Q: What does ωB97X-D3(BJ) give for gaseous WOF4(NHMe2)⁻ (doublet, anion of: (dimethylamine)tetrafluorooxotungsten)?
A: The F-W-N bond angle (min.) is 74 degrees, the θ_max(F–W–N) is 80 degrees, the F-W-O bond angle (min.) is 103 degrees, the θ_max(F–W–O) is 104 degrees and the N–W–O valence angle is 175 degrees.